Calculated properties

SnSrBaGeN4 in I-4 by DFT (PBEsol) -> calculated band gap 1.8 eV
SiO2 in Ibam, V substituting for Si (site 2 of 2), 1 in 12 by BLYP (remark: doubtful: it includes the strain energy of another functional's geometry) -> substitution energy 1.1 eV
AuPdCa2 (010) surface in P21/m, 6.7 Å thin film by MS0 -> calculated band gap 0.0 eV
Pd25Ge9 in P-3, Sb substituting for Ge (8-fold site), 1 in 9 by r2SCAN meta-GGA -> lattice constant a 7.423 Å, lattice constant c 10.75 Å, mean distance from the doped site to its 8 nearest neighbours 2.636 Å, change in volume per atom 1.441 %
ScGe2 (scandium digermanide) in Cmcm, (100) face, 5.8 Å thin film by r2SCAN meta-GGA -> density of states within about 0.2 eV of the Fermi level 0.767 states/eV per atom
TiHfI6 in P-31m, neutral Ar_i, 24 atoms per supercell, pure elements as reference by MACE-MPA-0 (machine-learned potential) (remark: doubtful: it includes the strain energy of another functional's geometry) -> formation energy 1.3 eV
NbZr3C2N2 in P-6m2, neutral V_C, 32 atoms per supercell, pure elements as reference by DFT (PBEsol) -> formation energy 0.8 eV
Ni2Co5Fe (100) surface in I4/mmm, 6.9 Å thin film by r2SCAN+rVV10 -> work function 4.5 eV
Zr5Ga3, (101) film, about 7 Å thick, with Si for the outermost Ga by HSE06 hybrid DFT -> density of states within about 0.2 eV of the Fermi level 0.674 states/eV per atom
Ni3Nb (001) surface in Pmmn, 4.5 Å thin film by DFT (PBEsol) -> surface energy 2.8 J/m²
Sn2Cd2MgSe5 in Cm, neutral V_Se (next to 3 Cd and 3 Mg), 30 atoms per supercell, pure elements as reference by HSE06 hybrid DFT (remark: doubtful: it includes the strain energy of another functional's geometry) -> formation energy 2.7 eV
Pd6ZnIn5 in C2/m, (010) surface, 20.5 Å film by r2SCAN meta-GGA -> surface energy 0.9 J/m²
eta2-AlCu in C2/m by HISS -> density of states within about 0.4 eV of the Fermi level 0.165 states/eV per atom
RhRuBaP2 in I-4m2 by HSEsol -> volume 19 Å³ per atom
AlGaIn4Sb6 in P3m1, neutral V_Sb (site 4 of 6), 36 atoms per supercell, pure elements as reference by TM (remark: doubtful: it includes the strain energy of another functional's geometry) -> formation energy 2.6 eV
Fe3MnTe4 in P-43m by r2SCAN meta-GGA (remark: not the ground state; doubtful) -> volume 26 Å³ per atom
Tl3SbAs2Te6 in C2/m by HSE06 hybrid DFT -> formation energy -0.2 eV per atom
AgYS2 (100) surface in C2, 10.0 Å thin film by HISS -> electron affinity 3.8 eV
tetragonal SrTiO3 in I4/mcm, N substituting for O (6-fold site), 1 in 24 by SOGGA -> net spin moment of the cell 1.001 μB, largest spin moment on one atom 0.372 μB
PbY3GeSi2 in P-1 by DFT (PBEsol) -> density of states within about 0.4 eV of the Fermi level 0.451 states/eV per atom, energy of mixing from Y3Ge2Si2 and Y3Pb2Si2 in the C2/m structure 19.42 meV/atom
Ag2ZnSiO4 in Pc by r2SCAN meta-GGA -> formation energy -1.6 eV per atom
Al3Cu2Co (11-20) surface in P3m1, 6.8 Å thin film by DFT (PBEsol) -> work function 4.3 eV
MoZnN2 (11-20) surface in P63mc, 7.2 Å thin film by r2SCAN meta-GGA -> mean distance to the nearest neighbour 1.933 Å, distance between the film's outermost nuclei 5.873 Å, shortest distance between two atoms 1.827 Å
CdZnTe2 in P-4m2, neutral O interstitial, 32-atom cell, from the pure elements by HSE06 hybrid DFT (remark: doubtful) -> formation energy -0.2 eV
SnCa2Te3 (10-10) surface in P-3m1, 11.6 Å thin film by r2SCAN meta-GGA -> surface energy 0.7 J/m²
delta1-molybdenum mononitride by MS-B86bl -> density of states within about 0.4 eV of the Fermi level 0.551 states/eV per atom
Sc4Ge2O in I4/mmm, Sb substituting for Ge, 1 in 10 by DFT (PBEsol) -> density of states within about 0.4 eV of the Fermi level 0.776 states/eV per atom
SrLiAs (010) surface in Pnma, 9.0 Å thin film by HSE06 hybrid DFT -> mean distance to the nearest neighbour 2.746 Å, distance between the film's outermost nuclei 8.749 Å, shortest distance between two atoms 2.560 Å
RhIrSr6 in Amm2, neutral V_Sr (site 4 of 4), 24 atoms/cell by DFT (PBEsol) -> density of states within about 0.4 eV of the Fermi level 0.587 states/eV per atom
CaCu4Zn4 in I4/m by DFT-LDA -> density of states within about 0.2 eV of the Fermi level 0.368 states/eV per atom
Zn4Au2EuSrGe2 in Amm2 by rev-vdW-DF2+U -> magnetic moment 0.7 μB per atom
Sn2HfSe6 in R-3, sheet, 1L by r2SCAN+D3(BJ) -> cleavage energy 0.3 J/m²